Computed values

r²SCAN+SOC run on PtAl7 (space group Fmmm, No. 69) finished: calculated electronic band gap = 0.00 eV
HSE12s+SOC run on ScPd5As (space group P4/mmm) finished: calculated electronic band gap = 0.00 eV
hybrid DFT (HSE06) run on Hg2Cu3S5 (space group R3m, No. 160) finished: calculated electronic band gap = 0.00 eV
hybrid DFT (HSE06) run on TaNbAsP (space group Pmm2, No. 25), -1% biaxial strain parallel to (001) finished: calculated electronic band gap = 0.00 eV
DFT-PBEsol run on PdPtAs4 (space group P21/c, No. 14) finished: calculated electronic band gap = 0.00 eV
hybrid DFT (HSE06) run on NaAlTe2 (space group I-42d, No. 122), constrained to the AgAlTe2 lattice finished: calculated electronic band gap = 3.50 eV
hybrid DFT (HSE06) run on Hg2SeTe (space group I-42d, No. 122), constrained to the Cd2SeTe lattice finished: calculated electronic band gap = 0.00 eV
r²SCAN+rVV10 run on Mg2Zn3STe4 (space group R3m, No. 160) finished: calculated electronic band gap = 1.12 eV
HSEsol run on HfVI6 (space group C2/m, No. 12), -0.75% biaxial strain parallel to (0001) finished: calculated electronic band gap = 2.35 eV
hybrid DFT (HSE06) run on Ga4PNSb2 (space group Pmm2, No. 25) finished: calculated electronic band gap = 0.00 eV
SCAN0 run on SrGa4O7 (space group C2/c, No. 15), uniaxial strain ε = +1.5% along [010] finished: calculated electronic band gap = 5.30 eV
HSE06+D3(BJ) run on As2SSe2 (space group R-3m, No. 166), +3% biaxial strain parallel to (0001) finished: calculated electronic band gap = 0.44 eV; vs lab value: unstrained As2SSe2 (amorphous): optical gap 1.62 eV (298 K, photon energy where absorption coefficient is about 8 cm-1, optical transmission)